compound  system  functional  remark  energy to replace one silicon atom with silver using the elemental solids as reservoirs [eV]  solute segregation energy (zero at the corresponding site 5.1 Å deep, negative where this site is more stable) [eV]
Ag on one Si site 0.3 Å below the Si-terminated C49-TiSi$_2$(021) surface  axes a < c < b  BEEF-vdW on rescaled rev-vdW-DF2 geometries  the same calculation in rev-vdW-DF2 missed its lab check on pure metals; the real surface would probably be partly covered by its own adatoms  0.35  -1.18